{"compound": "ordered ZnSe0.25S0.75", "space_group": "P-43m, #215", "system": "As incorporated on the S sublattice (As_S), ordered phase of the alloy", "method": "DD-RSH-CAM", "r_min(As–Zn), charge state q = -1 [Å]": 2.36, "As dopant offset from the lattice site at q = -1 [Å]": 0.01}